Computed values

* α-quartz SiO2(0001) with 9.7 geminal silanols per nm², etch step (*O)2Si(OH)2 + HF(g) + HF(g) → (*O)2SiF(OH) + HF(g) + H2O(g) (HF replacing OH, with a second HF as the proton's relay), 1.44 nm² cell: rev-vdW-DF2//r²SCAN+rVV10 (remark: not checked against measurements) co-adsorption energy of both molecules before reaction (negative if bound) -0.90 eV, energy of reaction between the separated reactants and the separated products -0.07 eV, ΔE_rxn (separated reactants → adsorbed products, before desorption) -1.21 eV, desorption energy of the two gaseous products together 1.15 eV
* β-Si3N4(0001) with an OH coverage of 6.0 nm⁻² and a NH coverage of 6.0 nm⁻², etch step (*N)2(*NH)SiF + HF(g) + H2O(g) → (*N)(*NH)SiF2 + *NH + H2O(g) (HF breaking the Si-N back bond (to *N), with H2O as the proton's relay), 1.50 nm^2 surface supercell: rev-vdW-DF2//r²SCAN+rVV10 (remark: not checked against measurements; the surface is metastable, as it has a lower form) co-adsorption energy of both molecules before reaction (negative if bound) -1.08 eV, energy of reaction between the separated reactants and the separated products 0.08 eV, best-site net reaction energy including product desorption, relative to the separated reactants -0.16 eV, ΔE_rxn (separated reactants → adsorbed products, before desorption) -0.40 eV
* Si(100)-(2×1) saturated with coadsorbed NH2 and H (one of each per dimer, NH2 in a same-side arrangement along the row), etch step (*Si)2(*SiH)Si(NH2) + H2O(g) + H2O(g) → (*Si)(*SiH)Si(NH2)(OH) + *SiH + H2O(g) (H2O breaking the Si-Si back bond, with a second H2O as the proton's relay), supercell cross-section 1.18 nm²: RPBE//r²SCAN+rVV10 (remark: not checked against measurements) co-adsorption energy of the two reactant molecules (negative if bound) -0.30 eV, net energy change from isolated reactants to isolated products 0.29 eV, E(separated products) − E(separated reactants) at the best site found 0.15 eV, ΔE (separated reactants → adsorbed products) 0.21 eV, desorption energy E_des of the volatile product 0.08 eV
* (100)-(2×1) Si0.5Ge0.5 with one H on each dimer atom, etch step (*Ge)2(*SiH)Ge(OH) + H2O(g) + H2O(g) → (*Ge)2Ge(OH)2 + *SiH2 + H2O(g) (H2O breaking the Ge-Si dimer bond, with a second H2O as the proton's relay), 1.22 nm^2 surface supercell: RPBE//r²SCAN+rVV10 (remark: not checked against measurements; one random arrangement of the alloy) co-adsorption energy of both molecules before reaction (negative if bound) -0.31 eV, energy of reaction between the separated reactants and the separated products 0.22 eV, ΔE_rxn (separated reactants → adsorbed products, before desorption) 0.30 eV, ΔE_des of the gaseous product -0.07 eV